First-principles data

reaction CHC* → CH* + C* on Al/Sc-terminated Al3Sc(111) precovered with 13.8 N per nm², 1.16 nm² cell; rev-vdW-DF2 (remark: the layer has a lower arrangement that the search missed; the barrier may be too high, as the path starts above the reactants' lowest state; the surface itself rearranges; counts from the reactant's rearranged layer; the top may be too high, as its layer is in a higher form than the reactant's; the layer is metastable); stretched C–C distance of the dissociating bond in the transition state 2.16 Å; abs(ν_imag) at the TS, rigid slab 374 1/cm; total net Bader charge of the adsorbed species in the TS geometry -3.61 e; ΔE_ZPE‡ for the forward reaction -0.09 eV